DFT results

Within DFT (PBEsol), Ca2Cd3Se4Te (No. 8) (under uniaxial strain of +0.75% in the [100] direction) is found to have an atomic volume of 24.7 Å³/atom.
Ni5PtCu4Ga2 (No. 12) was studied in hybrid DFT (HSE06) (remark: doubtful: it relaxed to a cell whose proportions differ from the given one's by over 8%), where its calculated bandgap equals 0.00 eV.